Simulation summary

* monoclinic magnesium cadmium mercury telluride (MgCd$_{3}$HgTe$_{5}$) (Cm): DFT-PBEsol lowest optical phonon at the zone centre (negative if imaginary) 22.10 cm⁻¹
* rhombohedral Co-Cu-Al compound CoCu$_{5}$Al (R3m): EAM (force field) lowest optical phonon at the zone centre (negative if imaginary) 36.85 cm⁻¹